Calculated properties

compound & space group & theory & calculated band gap [eV] \\
\hline
MoCo4Al5 & P4/mmm & HISS & 0.00 \\